formula; symmetry; system; functional; remark; result
cubic Fe1 Ru1 Ta1 Tl1; F-43m, cubic; -; optB88-vdW; -; "elastic constant C44 87.42 GPa; Poisson's ratio (Hill average) 0.332; longitudinal speed of sound in a polycrystal 4.660 km/s; transverse speed of sound in a polycrystal 2.337 km/s; elastic Debye temperature 311.2 K"
Y2CF2; P-3m1; -; PBEsol; -; bulk modulus 120 GPa
Nb2WMoSe8; Pmm2; +1.5% uniaxial strain along [100]; optB88-vdW; -; "density of states within about 0.4 eV of the Fermi level 0.437 states/eV per atom; energy relative to the unstrained cell 1.999 meV/atom; uniaxial stress, positive in tension 1.883 GPa"
trigonal Ba3 O6 Pb2 Sr1; P-3m1, trigonal; -; HSE06; -; calculated smallest direct gap 3.712 eV
GaSb2Se; C2/m; started as P-1; HSE06; doubtful: it includes the strain energy of another functional's geometry; energy of formation -0.24 eV per atom
rhombohedral Co3 Cu1 Mo1 Ta1; R3m, rhombohedral; -; SOGGA11; doubtful; volume 13.1 Å³ per atom
Be2Zn2STe3; R3m; +1.12% shear strain between [11-20] and [0001]; PBEsol; -; calculated smallest direct gap 0.717 eV
tetragonal Nb1 Pt6 Sn1; P4/mmm, tetragonal; -; HSE06; -; bulk modulus 240 GPa